Relaxed structures from a DFT study of Ti substituting for Sc at the coincidence interface of Al3Sc(111) with N-terminated wurtzite AlN(000-1)

They can include metastable forms and reference structures, such as a clean host or a free molecule. Learned potentials proposed many of the starting structures, and made any amorphous part.

A periodic cell (Al133N52Sc26Ti), relaxed in r2SCAN with the first 42 atoms held:
212
Lattice="11.5584 0 0 -5.7792 10.0099 0 0.4357 -1.8215 26.6868" pbc="T T T"
Al 9.463 2.091 21.524
N 1.896 -0.734 21.646
N 5.02 0.044 21.645
N 8.093 0.797 21.587
N -0.288 1.554 21.588
N 5.932 3.157 21.632
N -2.54 3.924 21.591
N 0.586 4.606 21.641
N 3.678 5.422 21.628
N -1.651 6.96 21.646
N 4.521 8.515 21.634
N 2.839 2.342 21.706
N 6.767 6.238 21.708
N 1.432 7.695 21.701
Al 0.093 -0.245 22.242
Al 3.24 0.523 22.241
Al 6.345 1.363 22.238
Al 4.173 3.673 22.249
Al -1.172 5.153 22.244
Al 1.919 5.875 22.246
Al 4.947 6.727 22.242
Al -3.413 7.491 22.241
Al -0.34 8.261 22.237
Al 8.54 -0.987 22.253
Al 1.031 2.829 22.266
Al 7.252 4.425 22.26
Al 2.216 -0.417 24.783
Al 5.123 -0.433 24.786
Al 5.075 4.538 24.823
Al 2.209 4.629 24.821
Al -2.12 7.066 24.789
Al 3.72 7.064 24.816
Al 8.05 -0.421 24.884
Al 10.939 -0.405 24.853
Al 6.552 2.018 24.858
Al 0.74 2.106 24.886
Sc 3.612 2.074 24.883
Al 7.989 4.525 24.888
Al -0.712 4.599 24.859
Sc 6.587 7.032 24.88
Sc 0.801 7.121 24.885
Sc 9.444 2.069 24.973
Al 3.243 2.209 0.541
Al 1.78 4.741 0.546
Al 4.68 4.704 0.526
Al 0.335 7.23 0.525
Al 6.113 7.2 0.543
Al -3.981 9.733 0.54
Al -1.108 9.724 0.54
Al 1.819 9.722 0.541
Al 4.697 9.73 0.525
Sc 0.373 2.24 0.583
Sc 6.136 2.183 0.582
Al 9.038 2.208 0.578
Al -1.102 4.74 0.582
Al 7.554 4.704 0.581
Sc -2.575 7.23 0.586
Sc 3.239 7.222 0.582
Al 0.36 0.546 2.934
Sc 3.244 0.542 2.923
Al 6.137 0.537 2.928
Sc 9.031 0.534 2.926
Al 1.801 3.049 2.928
Al 4.689 3.036 2.931
Al 3.24 5.548 2.933
Sc 6.121 5.541 2.927
Sc 0.356 5.558 2.926
Al -3.991 8.049 2.926
Al 4.686 8.044 2.933
Al -1.098 8.052 2.93
Al 1.804 8.05 2.932
Al -1.087 3.048 2.954
Al 7.579 3.037 2.954
Al -2.542 5.544 2.952
Al 1.802 1.372 5.302
Al 4.705 1.372 5.301
Al 7.592 1.355 5.319
Al 10.47 1.36 5.317
Al 0.365 3.881 5.309
Sc 3.248 3.874 5.288
Al 6.134 3.872 5.316
Sc 9.03 3.869 5.347
Al -1.077 6.372 5.312
Al 1.807 6.378 5.312
Al 4.69 6.372 5.316
Al 7.565 6.368 5.305
Al -2.532 8.87 5.295
Sc 0.364 8.875 5.28
Al 3.25 8.876 5.316
Sc 6.135 8.872 5.29
Al 1.83 -0.26 7.673
Al 4.644 -0.314 7.654
Al 7.549 -0.33 7.699
Al 10.477 -0.278 7.679
Sc 0.361 2.245 7.68
Al 3.289 2.156 7.67
Sc 6.18 2.173 7.701
Al 9.035 2.188 7.731
Al -1.077 4.703 7.723
Al 1.847 4.674 7.697
Al 4.708 4.67 7.684
Al 7.572 4.697 7.714
Sc -2.577 7.17 7.654
Al 0.338 7.193 7.668
Sc 3.245 7.198 7.712
Al 6.13 7.234 7.691
Al -1.246 8.067 9.896
Al 5.931 0.335 10.027
Al 0.508 0.65 9.967
Al 2.067 2.922 10.002
Al 4.781 2.877 10.049
Al 3.344 5.465 10.042
Al -4.042 8.266 10.015
Sc 8.946 0.521 10.12
Al 7.612 3.048 10.131
Sc 0.431 5.428 10.119
Al -2.512 5.511 10.101
Sc 6.186 5.609 10.104
Al 1.736 7.966 10.066
Al 4.674 8.098 10.055
Al -1.015 2.999 10.227
Sc 3.239 0.625 11.966
Sc 11.664 -0.706 12.303
Al 6.416 1.525 12.322
Ti 3.74 3.87 12.273
Al -3.169 7.318 12.321
Sc -0.009 8.329 12.296
Al 9.253 2.255 12.437
Al 0.987 3.103 12.384
Al 7.453 4.464 12.426
Al -1.282 5.031 12.449
Al 4.73 6.513 12.43
Al 2.983 8.834 12.437
Al 1.955 6.049 12.484
N 3.226 0.556 14.148
N 4.095 3.646 14.248
N 6.36 1.353 14.267
N 9.44 2.083 14.347
N 0.94 2.877 14.31
N 7.227 4.425 14.345
N -3.433 7.472 14.26
N 8.561 -0.983 14.387
N 0.119 -0.233 14.353
N -1.213 5.177 14.379
N 1.866 5.961 14.43
N 5.009 6.712 14.366
N -0.312 8.274 14.36
Al 2.756 2.337 14.75
Al 1.929 -0.725 14.801
Al 4.991 0.072 14.79
Al -0.347 1.56 14.849
Al 5.877 3.15 14.807
Al 6.782 6.217 14.843
Al -1.646 6.986 14.845
Al 8.118 0.808 14.867
Al -2.554 3.889 14.869
Al 0.55 4.673 14.893
Al 3.656 5.438 14.858
Al 1.452 7.75 14.907
Al 4.555 8.497 14.89
N 1.921 -0.729 16.717
N 4.997 0.066 16.711
N 2.782 2.341 16.682
N 5.883 3.133 16.72
N 6.792 6.22 16.748
N 8.114 0.823 16.794
N -0.338 1.579 16.784
N -2.553 3.883 16.799
N 0.562 4.651 16.784
N 3.675 5.421 16.766
N -1.665 6.981 16.753
N 1.443 7.746 16.794
N 4.558 8.502 16.783
Al 8.557 -0.998 17.3
Al 0.133 -0.236 17.262
Al 3.229 0.565 17.276
Al 6.316 1.344 17.271
Al 9.452 2.095 17.334
Al 1.027 2.859 17.276
Al 4.106 3.623 17.275
Al 7.211 4.423 17.274
Al -1.208 5.188 17.287
Al 1.895 5.943 17.3
Al 5.011 6.705 17.298
Al -3.434 7.488 17.295
Al -0.335 8.274 17.28
N 8.544 -1.014 19.198
N 0.136 -0.249 19.169
N 3.228 0.557 19.188
N 6.311 1.337 19.172
N 1.056 2.852 19.181
N 4.122 3.625 19.185
N 7.21 4.439 19.181
N -1.194 5.196 19.185
N 1.896 5.934 19.204
N 5.005 6.712 19.202
N -3.437 7.482 19.202
N -0.33 8.267 19.196
N 9.458 2.093 19.33
Al 1.907 -0.738 19.743
Al 4.998 0.044 19.742
Al 8.039 0.744 19.682
Al -0.217 1.54 19.68
Al 5.899 3.141 19.739
Al -2.571 3.996 19.683
Al 0.58 4.641 19.741
Al 3.674 5.423 19.733
Al -1.653 6.983 19.742
Al 4.551 8.504 19.737
Al 2.822 2.348 19.774
Al 6.769 6.228 19.771
Al 1.435 7.711 19.763

A periodic cell (Al133N52Sc26Ti), relaxed in r2SCAN with the first 42 atoms held:
212
Lattice="11.5584 0 0 -5.7792 10.0099 0 0.4357 -1.8215 26.6868" pbc="T T T"
Al 9.463 2.091 21.524
N 1.896 -0.734 21.646
N 5.02 0.044 21.645
N 8.093 0.797 21.587
N -0.288 1.554 21.588
N 5.932 3.157 21.632
N -2.54 3.924 21.591
N 0.586 4.606 21.641
N 3.678 5.422 21.628
N -1.651 6.96 21.646
N 4.521 8.515 21.634
N 2.839 2.342 21.706
N 6.767 6.238 21.708
N 1.432 7.695 21.701
Al 0.093 -0.245 22.242
Al 3.24 0.523 22.241
Al 6.345 1.363 22.238
Al 4.173 3.673 22.249
Al -1.172 5.153 22.244
Al 1.919 5.875 22.246
Al 4.947 6.727 22.242
Al -3.413 7.491 22.241
Al -0.34 8.261 22.237
Al 8.54 -0.987 22.253
Al 1.031 2.829 22.266
Al 7.252 4.425 22.26
Al 2.216 -0.417 24.783
Al 5.123 -0.433 24.786
Al 5.075 4.538 24.823
Al 2.209 4.629 24.821
Al -2.12 7.066 24.789
Al 3.72 7.064 24.816
Al 8.05 -0.421 24.884
Al 10.939 -0.405 24.853
Al 6.552 2.018 24.858
Al 0.74 2.106 24.886
Sc 3.612 2.074 24.883
Al 7.989 4.525 24.888
Al -0.712 4.599 24.859
Sc 6.587 7.032 24.88
Sc 0.801 7.121 24.885
Sc 9.444 2.069 24.973
Al 3.238 2.227 0.541
Al 4.676 4.722 0.525
Al 1.776 4.76 0.543
Al 0.331 7.247 0.526
Al 6.11 7.219 0.544
Al -1.112 9.742 0.54
Al 1.815 9.74 0.542
Al 4.694 9.748 0.525
Al -3.986 9.75 0.54
Sc 6.132 2.201 0.582
Al 9.034 2.225 0.581
Sc 0.369 2.259 0.584
Al 7.55 4.723 0.58
Al -1.106 4.759 0.58
Sc -2.578 7.249 0.585
Sc 3.234 7.241 0.582
Al 0.351 0.578 2.931
Sc 3.235 0.577 2.923
Al 6.129 0.566 2.926
Sc 9.025 0.566 2.925
Al 1.792 3.083 2.926
Al 4.681 3.069 2.928
Al 7.574 3.072 2.949
Sc 0.348 5.59 2.926
Al 3.231 5.583 2.932
Sc 6.113 5.575 2.925
Al -3.995 8.081 2.929
Al -1.106 8.085 2.933
Al 1.797 8.082 2.934
Al 4.68 8.078 2.932
Al -1.094 3.082 2.954
Al -2.55 5.58 2.954
Al 1.782 1.424 5.299
Al 4.688 1.417 5.294
Al 7.585 1.402 5.302
Al 10.462 1.412 5.316
Al 0.353 3.934 5.319
Sc 3.234 3.922 5.279
Al 6.124 3.928 5.311
Sc 9.017 3.922 5.347
Al -1.089 6.423 5.314
Al 1.79 6.422 5.316
Al 4.676 6.423 5.31
Al 7.56 6.421 5.308
Al -2.545 8.921 5.301
Sc 0.352 8.922 5.288
Al 3.241 8.921 5.314
Sc 6.124 8.921 5.289
Sc 6.18 2.227 7.649
Al 4.633 -0.251 7.667
Al 7.551 -0.274 7.688
Al 1.811 -0.194 7.67
Al 10.483 -0.224 7.684
Al 3.269 2.214 7.652
Al 9.026 2.243 7.711
Sc 0.349 2.301 7.698
Al 1.833 4.737 7.698
Al 4.704 4.742 7.667
Al -1.091 4.764 7.731
Al 7.567 4.758 7.724
Sc -2.583 7.234 7.678
Al 0.325 7.247 7.675
Sc 3.246 7.255 7.711
Al 6.13 7.307 7.699
Al 4.734 2.934 9.887
Al 5.959 0.419 10.015
Al 0.434 0.731 10.041
Al 2.064 3.006 10.031
Al 1.752 8.042 10.046
Al -1.277 8.161 9.96
Al 4.698 8.211 10.045
Al -4.021 8.375 10
Sc 8.924 0.583 10.104
Al -1.13 3.098 10.129
Al 7.58 3.107 10.093
Sc 0.392 5.525 10.117
Al 3.333 5.562 10.068
Sc 6.186 5.7 10.121
Al -2.548 5.667 10.234
Sc 3.172 0.522 11.967
Ti 0.091 -0.648 12.283
Al 6.368 1.621 12.339
Al 0.788 2.761 12.324
Sc 3.905 3.864 12.297
Sc 0.107 8.484 12.289
Al 9.302 2.226 12.435
Al 7.383 4.391 12.448
Al -1.254 4.887 12.43
Al 1.963 6.216 12.424
Al -3.676 7.336 12.374
Al 3.092 8.889 12.442
Al 4.886 6.72 12.485
N 3.235 0.533 14.148
N 0.121 -0.249 14.269
N 6.36 1.324 14.288
N 0.975 2.84 14.265
N -1.2 5.149 14.337
N -3.423 7.408 14.288
N -0.311 8.254 14.328
N 9.443 2.062 14.359
N 4.095 3.628 14.362
N 7.231 4.394 14.378
N 1.902 5.93 14.364
N 5.005 6.665 14.43
N 2.785 9.023 14.388
Al 1.927 -0.764 14.753
Al 4.993 0.048 14.8
Al -0.341 1.54 14.833
Al 2.771 2.305 14.787
Al 5.879 3.119 14.846
Al 0.576 4.644 14.84
Al -1.635 6.956 14.821
Al 8.118 0.794 14.875
Al -2.545 3.867 14.87
Al 3.662 5.416 14.914
Al 6.782 6.172 14.888
Al 1.461 7.727 14.882
Al 4.565 8.478 14.858
N 1.914 -0.751 16.689
N 4.997 0.042 16.717
N 2.778 2.313 16.705
N 0.574 4.633 16.748
N -1.654 6.959 16.737
N 8.117 0.806 16.802
N -0.328 1.558 16.766
N 5.895 3.111 16.754
N -2.54 3.868 16.8
N 3.666 5.412 16.805
N 6.797 6.195 16.777
N 1.448 7.722 16.774
N 4.569 8.498 16.765
Al 8.565 -1.015 17.288
Al 0.14 -0.253 17.265
Al 3.224 0.536 17.276
Al 6.319 1.321 17.282
Al 9.46 2.077 17.328
Al 1.028 2.843 17.275
Al 4.108 3.604 17.28
Al 7.222 4.401 17.289
Al -1.195 5.172 17.277
Al 1.889 5.927 17.31
Al 5.013 6.7 17.301
Al -3.426 7.472 17.286
Al -0.329 8.251 17.275
N 8.547 -1.027 19.191
N 0.139 -0.256 19.169
N 3.227 0.542 19.188
N 6.313 1.322 19.18
N 1.053 2.846 19.179
N 4.123 3.614 19.191
N 7.217 4.428 19.191
N -1.187 5.187 19.178
N 1.89 5.925 19.209
N 5.007 6.709 19.205
N -3.43 7.476 19.197
N -0.325 8.255 19.191
N 9.464 2.083 19.327
Al 1.909 -0.748 19.745
Al 4.999 0.032 19.741
Al 8.043 0.733 19.68
Al -0.216 1.532 19.683
Al 5.901 3.13 19.739
Al -2.565 3.989 19.681
Al 0.579 4.633 19.746
Al 3.676 5.416 19.73
Al -1.649 6.974 19.74
Al 4.552 8.496 19.738
Al 2.822 2.338 19.771
Al 6.773 6.221 19.768
Al 1.436 7.703 19.765

A periodic cell (Al133N52Sc26Ti), relaxed in r2SCAN with the first 42 atoms held:
212
Lattice="11.5584 0 0 -5.7792 10.0099 0 0.4357 -1.8215 26.6868" pbc="T T T"
Al 9.463 2.091 21.524
N 1.896 -0.734 21.646
N 5.02 0.044 21.645
N 8.093 0.797 21.587
N -0.288 1.554 21.588
N 5.932 3.157 21.632
N -2.54 3.924 21.591
N 0.586 4.606 21.641
N 3.678 5.422 21.628
N -1.651 6.96 21.646
N 4.521 8.515 21.634
N 2.839 2.342 21.706
N 6.767 6.238 21.708
N 1.432 7.695 21.701
Al 0.093 -0.245 22.242
Al 3.24 0.523 22.241
Al 6.345 1.363 22.238
Al 4.173 3.673 22.249
Al -1.172 5.153 22.244
Al 1.919 5.875 22.246
Al 4.947 6.727 22.242
Al -3.413 7.491 22.241
Al -0.34 8.261 22.237
Al 8.54 -0.987 22.253
Al 1.031 2.829 22.266
Al 7.252 4.425 22.26
Al 2.216 -0.417 24.783
Al 5.123 -0.433 24.786
Al 5.075 4.538 24.823
Al 2.209 4.629 24.821
Al -2.12 7.066 24.789
Al 3.72 7.064 24.816
Al 8.05 -0.421 24.884
Al 10.939 -0.405 24.853
Al 6.552 2.018 24.858
Al 0.74 2.106 24.886
Sc 3.612 2.074 24.883
Al 7.989 4.525 24.888
Al -0.712 4.599 24.859
Sc 6.587 7.032 24.88
Sc 0.801 7.121 24.885
Sc 9.444 2.069 24.973
Al 3.235 2.218 0.528
Al 4.674 4.714 0.518
Al 1.77 4.752 0.535
Al 0.328 7.237 0.518
Al 6.105 7.207 0.534
Al -3.99 9.741 0.528
Al -1.115 9.731 0.528
Al 1.813 9.731 0.533
Al 4.688 9.739 0.516
Sc 0.367 2.249 0.576
Sc 6.127 2.19 0.574
Al 9.03 2.214 0.57
Al 7.544 4.713 0.57
Al -1.109 4.75 0.572
Sc -2.584 7.241 0.578
Sc 3.23 7.231 0.572
Al 6.124 0.549 2.912
Sc 9.016 0.548 2.908
Al 0.343 0.558 2.915
Sc 3.228 0.557 2.887
Al -1.1 3.063 2.931
Al 1.787 3.068 2.91
Al 4.673 3.054 2.913
Al 7.563 3.052 2.929
Al -2.557 5.565 2.931
Sc 0.342 5.573 2.909
Al 3.225 5.565 2.918
Sc 6.107 5.558 2.908
Al -4.004 8.062 2.912
Al -1.109 8.067 2.914
Al 1.788 8.065 2.917
Al 4.673 8.06 2.917
Al 1.779 1.391 5.252
Al 4.675 1.391 5.253
Al 7.573 1.381 5.279
Al 10.446 1.385 5.286
Al 0.338 3.908 5.281
Sc 3.224 3.896 5.276
Al 6.116 3.901 5.283
Sc 9.006 3.892 5.296
Al -1.1 6.393 5.284
Al 1.784 6.399 5.293
Al 4.667 6.396 5.292
Al 7.549 6.389 5.282
Al -2.552 8.895 5.253
Sc 0.343 8.899 5.279
Al 3.23 8.896 5.293
Sc 6.115 8.893 5.279
Al 1.782 -0.251 7.597
Al 4.646 -0.291 7.596
Al 10.443 -0.26 7.648
Al 3.249 2.209 7.592
Sc 6.149 2.197 7.631
Sc 0.344 2.266 7.638
Al 4.691 4.726 7.644
Sc -2.592 7.213 7.639
Al 0.326 7.213 7.646
Al 7.54 -0.303 7.677
Al 9.009 2.226 7.672
Al -1.113 4.729 7.674
Al 1.814 4.72 7.676
Al 7.562 4.719 7.673
Sc 3.227 7.229 7.687
Al 6.106 7.259 7.678
Ti 3.224 0.556 9.771
Al 0.405 0.662 9.895
Al 4.724 2.947 9.878
Al -1.239 8.072 9.893
Al 5.974 0.441 10.031
Al 1.956 3.001 10.027
Al 3.295 5.519 10.046
Al 1.712 8.025 10.042
Al 4.674 8.146 10.049
Al -4.036 8.245 10.027
Sc 8.917 0.556 10.087
Al -1.136 3.071 10.064
Al 7.58 3.068 10.054
Al -2.55 5.528 10.064
Sc 0.376 5.488 10.083
Sc 6.162 5.631 10.087
Sc 0.179 -0.598 12.297
Al 6.564 1.591 12.341
Al 0.67 2.835 12.336
Sc 3.758 3.771 12.281
Al -3.275 7.178 12.32
Sc -0.018 8.502 12.284
Al 7.417 4.381 12.442
Al -1.303 4.999 12.441
Al 1.931 6.215 12.439
Al 4.757 6.612 12.44
Al 9.382 2.233 12.452
Al 2.996 8.865 12.453
N -3.433 7.458 14.237
N 6.375 1.325 14.266
N 0.994 2.86 14.26
N 4.093 3.624 14.341
N -0.31 8.277 14.342
N 8.582 -0.98 14.4
N 0.143 -0.246 14.367
N 9.464 2.075 14.381
N 7.232 4.401 14.366
N -1.204 5.17 14.366
N 1.889 5.943 14.375
N 5.009 6.691 14.377
N 3.239 0.545 14.464
Al 5.875 3.123 14.837
Al -1.636 6.986 14.835
Al 1.959 -0.725 14.856
Al 4.978 0.07 14.856
Al 8.134 0.802 14.887
Al -0.315 1.547 14.864
Al 2.781 2.289 14.851
Al -2.542 3.879 14.885
Al 0.574 4.655 14.856
Al 3.666 5.418 14.889
Al 6.786 6.198 14.852
Al 1.456 7.744 14.884
Al 4.577 8.492 14.892
N 5.897 3.114 16.749
N -1.66 6.975 16.748
N 1.902 -0.773 16.773
N 5.045 0.043 16.773
N 8.13 0.815 16.812
N -0.317 1.575 16.796
N 2.775 2.362 16.765
N -2.541 3.877 16.809
N 0.572 4.646 16.762
N 3.678 5.425 16.789
N 6.797 6.203 16.755
N 1.452 7.727 16.78
N 4.565 8.495 16.789
Al 3.236 0.547 17.238
Al 8.563 -1.012 17.298
Al 0.137 -0.25 17.282
Al 6.335 1.33 17.303
Al 9.468 2.088 17.337
Al 1.031 2.865 17.306
Al 4.114 3.622 17.293
Al 7.219 4.41 17.282
Al -1.196 5.185 17.28
Al 1.899 5.935 17.306
Al 5.018 6.703 17.307
Al -3.431 7.468 17.315
Al -0.319 8.258 17.295
N 8.546 -1.024 19.199
N 0.132 -0.251 19.186
N 3.232 0.548 19.184
N 6.322 1.335 19.196
N 1.051 2.856 19.203
N 4.132 3.627 19.202
N 7.217 4.435 19.189
N -1.186 5.191 19.183
N 1.897 5.929 19.209
N 5.012 6.71 19.21
N -3.429 7.467 19.219
N -0.322 8.251 19.208
N 9.464 2.089 19.337
Al 1.914 -0.741 19.734
Al 4.998 0.038 19.733
Al 8.046 0.737 19.683
Al -0.215 1.537 19.686
Al 5.905 3.138 19.742
Al -2.565 3.993 19.679
Al 0.581 4.64 19.748
Al 3.679 5.42 19.734
Al -1.647 6.975 19.745
Al 4.553 8.5 19.738
Al 2.828 2.339 19.761
Al 6.774 6.222 19.775
Al 1.438 7.705 19.766

A slab (Al133N52Sc26Ti, net moment 6.4 μB), relaxed in r2SCAN with the first 42 atoms held:
212
Lattice="11.5584 0 0 -5.7792 10.0099 0 0 0 37.7" pbc="T T F"
N 8.093 0.797 13.529
N -0.288 1.554 13.53
Al 9.463 2.091 13.466
N 9.018 3.924 13.533
N 5.02 0.044 13.587
N 2.839 2.342 13.647
N 5.932 3.157 13.574
N 0.586 4.606 13.583
N 3.678 5.422 13.57
N 6.767 6.238 13.65
N -1.651 6.96 13.588
N 1.432 7.695 13.643
N 4.521 8.515 13.576
N -3.883 9.276 13.588
Al 3.24 0.523 14.183
Al 6.345 1.363 14.18
Al 1.031 2.829 14.208
Al 4.173 3.673 14.19
Al 7.252 4.425 14.202
Al -1.172 5.153 14.186
Al 1.919 5.875 14.188
Al 4.947 6.727 14.184
Al -3.413 7.491 14.183
Al -0.34 8.261 14.179
Al 2.761 9.023 14.195
Al 5.872 9.765 14.184
Al -2.12 7.066 16.731
Al -3.563 9.593 16.725
Al -0.656 9.577 16.728
Al 6.552 2.018 16.8
Al 0.74 2.106 16.828
Sc 3.612 2.074 16.824
Al 5.075 4.538 16.765
Al 7.989 4.525 16.83
Al -0.712 4.599 16.801
Al 2.209 4.629 16.763
Sc 6.587 7.032 16.822
Sc 0.801 7.121 16.827
Al 3.72 7.064 16.758
Al 2.271 9.589 16.826
Al 5.16 9.605 16.795
Sc 9.444 2.069 16.915
N 3.24 0.551 6.542
N 4.124 3.631 6.534
N 1.892 5.927 6.54
N 5.008 6.716 6.501
N -3.433 7.481 6.542
N -0.328 8.248 6.52
N 6.351 1.312 6.554
N 0.997 2.846 6.59
N 7.237 4.399 6.554
N -1.214 5.17 6.566
N 2.786 9.017 6.56
N 5.895 9.795 6.616
Al 5.07 0.016 6.836
N 9.461 2.09 6.814
Al 0.519 4.604 6.85
Al -1.601 6.952 6.843
Al 4.616 8.488 6.845
Al 8.087 0.833 6.874
Al -0.296 1.562 6.86
Al 2.733 2.362 6.863
Al 5.918 3.054 6.857
Al 9.06 3.91 6.875
Al 3.72 5.473 6.853
Al 6.728 6.217 6.851
Al 1.394 7.744 6.859
Al -3.929 9.295 6.878
N 4.981 0.037 8.81
Al 9.452 2.083 8.833
N 2.843 2.329 8.798
N 5.895 3.166 8.798
N 0.59 4.684 8.816
N 3.657 5.402 8.8
N 6.806 6.215 8.793
N -1.682 6.985 8.815
N 1.465 7.715 8.797
N 4.523 8.494 8.816
N -3.842 9.263 8.815
N 8.104 0.757 8.889
N 8.976 3.917 8.889
N -0.308 1.581 8.966
Al 6.318 1.326 9.183
Al 1.042 2.874 9.185
Al -1.202 5.192 9.195
Al 5 6.709 9.203
Al -0.334 8.254 9.205
Al 5.893 9.766 9.172
Al 3.244 0.541 9.296
Al 4.125 3.63 9.287
Al 7.218 4.434 9.29
Al 1.899 5.936 9.291
Al -3.424 7.479 9.295
Al 2.779 8.988 9.296
N 6.309 1.343 11.149
N 3.227 0.55 11.218
N 1.07 2.87 11.162
N 4.128 3.632 11.204
N 7.208 4.443 11.202
N -1.182 5.19 11.159
N 1.904 5.939 11.21
N 5.007 6.704 11.169
N -3.436 7.475 11.218
N -0.318 8.253 11.18
N 2.762 8.981 11.209
N 5.908 9.738 11.151
Al 8.073 0.78 11.543
Al -0.274 1.557 11.459
N 9.448 2.096 11.456
Al 5.014 0.041 11.64
Al 9.009 3.947 11.551
Al 0.578 4.636 11.643
Al -1.644 6.965 11.643
Al 4.556 8.501 11.639
Al 2.809 2.349 11.678
Al 5.908 3.131 11.656
Al 3.682 5.429 11.652
Al 6.768 6.224 11.681
Al 1.436 7.714 11.678
Al -3.891 9.273 11.657
Sc 0.805 0.428 19.223
Al 3.676 0.388 19.169
Sc 6.567 0.367 19.22
Al 9.47 0.384 19.203
Al -0.663 2.931 19.205
Al 2.207 2.933 19.17
Al 5.119 2.894 19.152
Al 7.975 2.896 19.205
Sc -2.148 5.418 19.224
Al 0.766 5.408 19.151
Sc 3.669 5.409 19.224
Al 6.543 5.381 19.173
Al -3.547 7.925 19.171
Al -0.683 7.912 19.168
Al 2.255 7.909 19.171
Al 5.121 7.923 19.152
Sc 0.781 3.751 21.547
Al -0.656 1.238 21.568
Al 2.227 1.242 21.557
Al 5.114 1.231 21.553
Al 8.004 1.231 21.567
Al -2.116 3.745 21.569
Al 3.667 3.741 21.556
Sc 6.548 3.731 21.557
Al -3.562 6.24 21.562
Al -0.67 6.245 21.552
Al 2.233 6.241 21.557
Al 5.117 6.239 21.562
Al -4.994 8.746 21.559
Sc -2.106 8.744 21.553
Al 0.784 8.739 21.555
Sc 3.676 8.739 21.553
Al 0.779 2.074 23.915
Sc 3.667 2.072 23.921
Al 6.562 2.075 23.936
Sc 9.454 2.075 23.941
Al -0.663 4.569 23.922
Al 2.227 4.574 23.914
Al 5.113 4.575 23.916
Al 8 4.57 23.926
Al -2.112 7.072 23.918
Sc 0.783 7.071 23.917
Al 3.678 7.07 23.912
Sc 6.562 7.073 23.942
Al -3.556 9.576 23.91
Al -0.659 9.582 23.922
Al 2.226 9.582 23.928
Al 5.117 9.578 23.916
Sc 0.78 0.397 26.26
Al 3.663 0.379 26.268
Sc 6.57 0.412 26.278
Al 9.462 0.42 26.316
Al -0.662 2.905 26.319
Al 2.226 2.9 26.297
Al 5.123 2.927 26.284
Al 8.004 2.914 26.331
Sc -2.112 5.4 26.265
Al 0.788 5.398 26.28
Sc 3.676 5.411 26.28
Al 6.563 5.378 26.311
Al -3.539 7.911 26.311
Al -0.678 7.906 26.27
Al 2.24 7.907 26.269
Al 5.121 7.912 26.304
Al 4.976 1.315 28.48
Ti 0.808 3.741 28.482
Al 0.782 8.595 28.477
Al -3.574 6.217 28.638
Al -0.627 6.187 28.615
Al -0.63 1.283 28.74
Al 2.177 1.258 28.668
Al 8.169 1.349 28.688
Al 3.623 3.78 28.687
Al 2.226 6.199 28.665
Al 5.089 6.221 28.69
Al -4.978 8.78 28.658
Sc -2.058 8.752 28.748
Sc 3.652 8.752 28.654
Al -2.028 3.746 28.761
Sc 6.536 3.709 28.781
Al 6.397 0.309 30.456
Al -0.405 4.53 30.937
Al -2.171 6.532 30.906
Sc 0.736 7.211 30.943
Al 5.233 9.635 30.938
Sc 3.83 2 30.957
Al 0.849 2.108 30.984
Al 3.66 7.024 31.014
Sc 6.569 7.062 30.998
Al 2.217 4.555 31.076
Al 4.911 4.668 31.104
Al -3.692 9.683 31.073
